Simulation summary

At the PBEsol level, IrRhTi4 [P4/mmm] shows a density of states within about 0.2 eV of the Fermi energy of 0.420 states/eV per atom.

According to optB86b-vdW, AlNTi [I-4m2] has a density of states within about 0.2 eV of the Fermi energy of 0.670 states/eV per atom.

According to vdW-DF2, LuO3V perovskite (100) (film thickness 11.1 Å) has a density of states within about 0.2 eV of the Fermi energy of 0.415 states/eV per atom, a DOS spin polarization near EF of 99.98 % and a largest local spin magnetic moment μ_spin of 1.774 Bohr magnetons.

At the r²SCAN level, the (001) surface of Ba3In2Ge4 [C2/m] (17.4 Å film) shows a density of states within about 0.2 eV of the Fermi energy of 0.168 states/eV per atom.

According to PBEsol, PtRu (110) [P4/nmm] (film thickness 7.6 Å) has a density of states within about 0.2 eV of the Fermi energy of 1.157 states/eV per atom.

At the PBEsol level, Ag5Sn (010) [C2/m] (film thickness 8.8 Å) shows a density of states within about 0.2 eV of the Fermi energy of 0.259 states/eV per atom.

According to BEEF-vdW, BaIrNiZn [R3m] has a density of states within about 0.2 eV of the Fermi energy of 0.563 states/eV per atom and an average electron speed at the Fermi level of 3.629 10⁵ m/s.

At the PBEsol level, MgTiZn2 [Fm-3m] shows a density of states within about 0.2 eV of the Fermi energy of 0.548 states/eV per atom, an average electron speed at the Fermi level of 3.332 10⁵ m/s, a Hill shear modulus of 52.83 GPa, a Hill-averaged Young's modulus of 132.8 GPa, a C11 of 128.0 GPa and a C12 of 72.51 GPa.

At the HSE12s level, a (100) film of TiAu (about 14 Å thick, with Ag for the outermost Au) shows a density of states within about 0.2 eV of the Fermi energy of 0.563 states/eV per atom, a DOS spin polarization near EF of 18.42 % and a largest local spin magnetic moment μ_spin of 1.653 Bohr magnetons.

At the r²SCAN level, AuScY2 (010) [Imm2] (film thickness 10.2 Å) shows a density of states within about 0.2 eV of the Fermi energy of 1.460 states/eV per atom.

At the r2SCAN+SOC level, Pd3Sc2Sn2 [R3m] shows a density of states within about 0.2 eV of the Fermi energy of 0.633 states/eV per atom.

According to rev-vdW-DF2, Cl3V [R-3] has a density of states within about 0.2 eV of the Fermi energy of 0.957 states/eV per atom, a DOS spin polarization near EF of 100 % and a largest local spin magnetic moment μ_spin of 1.846 Bohr magnetons.